compound, symmetry, theory, mean separation ⟨d⟩ between silver and its 2 closest neighbors [Å], mean separation ⟨d⟩ between copper and its 2 closest neighbors [Å]
Na10CuAgAs4, P2/m, DFT (r2SCAN), 2.480, 2.298